According to r²SCAN, a germanium-on-tin substitution (Ge_Sn) in tetragonal RuSn₂ (I4/mcm) (6.25% Ge doping) has an average DOS within approximately ±0.4 eV of the Fermi level of 0.600 states/eV per atom.
According to r2SCAN+rVV10+SOC, orthorhombic Zr₄AgAu₃Zn₈ (Imm2) has an average DOS within approximately ±0.4 eV of the Fermi level of 0.445 states/eV per atom.
At the r²SCAN level, a cadmium-on-magnesium substitution (Cd_Mg) in monoclinic Ba₃Mg₂Al₇ (C2/m) (1 out of 6) shows an average DOS within approximately ±0.4 eV of the Fermi level of 0.406 states/eV per atom.
According to r²SCAN, a cadmium-on-aluminum substitution (Cd_Al) (site 2 of 2) in tetragonal NbNiAl₂ (I-4m2) (25% Cd doping) has an average DOS within approximately ±0.4 eV of the Fermi level of 0.703 states/eV per atom.
At the HSE level, a mercury-on-aluminum substitution (Hg_Al) (site 3 of 8) in orthorhombic Ti₂TaMoAl₈ (Pmm2) (1 out of 16) shows an average DOS within approximately ±0.4 eV of the Fermi level of 0.376 states/eV per atom.
At the HSE level, a neutral platinum-on-gallium antisite (Pt_Ga) (5-fold site) in tetragonal Y₂PtCu₄Ga₃ (P-4m2) (30-site supercell) shows an average DOS within approximately ±0.4 eV of the Fermi level of 0.411 states/eV per atom.
According to SCAN, Ti8N4O (P-4m2) has an average DOS within approximately ±0.4 eV of the Fermi level of 0.583 states/eV per atom.
According to MS-PBEl, a neutral palladium-on-yttrium antisite (Pd_Y) in tetragonal Y₂TiPd₉ (P4/mmm) (24-site supercell) has an average DOS within approximately ±0.4 eV of the Fermi level of 0.662 states/eV per atom.
According to r²SCAN, orthorhombic Co₃PdNi (Cmcm) has an average DOS within approximately ±0.4 eV of the Fermi level of 0.803 states/eV per atom, a DOS spin polarization near EF of -65.31 % and a largest single-site spin moment (m_max) of 1.956 Bohr magnetons.
According to HISS, a neutral vacant platinum site (Va_Pt) in trigonal Hf₃Pt₂NiAl₃ (P31m) (27-site supercell) has an average DOS within approximately ±0.4 eV of the Fermi level of 0.217 states/eV per atom.
At the HISS level, Be substituting for Cu in La2Cu2O5 (Pbam) (1 in 8) shows an average DOS within approximately ±0.4 eV of the Fermi level of 0.171 states/eV per atom.
According to r²SCAN, a neutral vacant palladium site (Va_Pd) (site 1 of 4) in tetragonal CaMg₂Pd₉ (P4/mmm) (24-site supercell) has an average DOS within approximately ±0.4 eV of the Fermi level of 0.737 states/eV per atom.
At the r²SCAN level, cubic ZnPb₃Si₂ (Pn-3m) (remark: doubtful) shows an average DOS within approximately ±0.4 eV of the Fermi level of 0.471 states/eV per atom.
At the r²SCAN level, Mg2CdSc3Ta3 (Fmm2) (remark: doubtful: the average over energy may be far from the value at the Fermi level itself, and can even change the other way) shows an average DOS within approximately ±0.4 eV of the Fermi level of 0.597 states/eV per atom.
At the HSE12 level, hexagonal U₂RhSi₃ (P6/mmm) shows an average DOS within approximately ±0.4 eV of the Fermi level of 0.326 states/eV per atom, a DOS spin polarization near EF of 14.17 % and a largest single-site spin moment (m_max) of 2.186 Bohr magnetons.
At the r²SCAN level, C15 TiCo2 (Fd-3m) shows an average DOS within approximately ±0.4 eV of the Fermi level of 1.297 states/eV per atom.
At the AM05 level, monoclinic Hf₂Ti₃Si₄ (P2₁/c) shows an average DOS within approximately ±0.4 eV of the Fermi level of 0.605 states/eV per atom.
At the HSE level, a neutral P vacancy in Ta4CoP (I422) (24-atom cell) shows an average DOS within approximately ±0.4 eV of the Fermi level of 0.622 states/eV per atom.
According to GGA-PBEsol, orthorhombic PtZn₃ (Pmmn) has an average DOS within approximately ±0.4 eV of the Fermi level of 0.272 states/eV per atom.
At the GGA-PBEsol level, a neutral In-on-Ba antisite in BaPt4In (F-43m) (24-atom cell) shows an average DOS within approximately ±0.4 eV of the Fermi level of 0.494 states/eV per atom.
According to HISS, monoclinic In₂GaSb₃ (C2/m) (remark: doubtful: it relaxed to a cell whose proportions differ from the given one's by over 8%) has an average DOS within approximately ±0.4 eV of the Fermi level of 0.276 states/eV per atom.
At the GGA-PBEsol level, As substituting for Ge (8-fold site) in Y4Ni2SnGe4 (P-1) (1 in 12) shows an average DOS within approximately ±0.4 eV of the Fermi level of 0.464 states/eV per atom.
At the HSE level, a neutral vacant chromium site (Va_Cr) (next to 8 Cr) in cubic V₃Cr₅ (Im-3m) (32-site supercell) shows an average DOS within approximately ±0.4 eV of the Fermi level of 0.616 states/eV per atom.
According to r2SCAN+D3(BJ)-ATM, orthorhombic Ag₃GeS₄ (Pmn2₁) has an average DOS within approximately ±0.4 eV of the Fermi level of 0.594 states/eV per atom.
At the revTPSS level, hexagonal Ti₄GaSiC₂ (P-6m2) shows an average DOS within approximately ±0.4 eV of the Fermi level of 0.373 states/eV per atom.
According to HSE, a neutral vacant indium site (Va_In) (site 2 of 2) in tetragonal In₃BiTe₄ (I4/mmm) (32-site supercell) has an average DOS within approximately ±0.4 eV of the Fermi level of 0.361 states/eV per atom.
According to r²SCAN, a nitrogen-on-sulfur substitution (N_S) in trigonal TiPtSTe₃ (P3m1) (1 out of 4) has an average DOS within approximately ±0.4 eV of the Fermi level of 0.312 states/eV per atom, a total magnetization of the cell of 0.000 Bohr magnetons and a largest single-site spin moment (m_max) of 0.000 Bohr magnetons.
At the HSEsol level, a neutral vacant sulfur site (Va_S) in hexagonal La₅Pb₃S (P6₃/mcm) (36-site supercell) shows an average DOS within approximately ±0.4 eV of the Fermi level of 0.547 states/eV per atom.
According to r²SCAN, a platinum-on-ruthenium substitution (Pt_Ru) in trigonal Ta₂Ru (P-3m1) (1 out of 12) has an average DOS within approximately ±0.4 eV of the Fermi level of 0.524 states/eV per atom.
At the r²SCAN level, W substituting for Mo (8-fold site) in TaMo4 (I4/mmm) (1 in 20) shows an average DOS within approximately ±0.4 eV of the Fermi level of 0.438 states/eV per atom.
At the vdW-DF3-opt2 level, a silver-on-indium substitution (Ag_In) in A15 Nb₃In (1 out of 8) shows an average DOS within approximately ±0.4 eV of the Fermi level of 1.303 states/eV per atom.
According to r²SCAN, a rhenium-on-iridium substitution (Re_Ir) in A15 Nb₃Ir (1 out of 8) has an average DOS within approximately ±0.4 eV of the Fermi level of 0.653 states/eV per atom.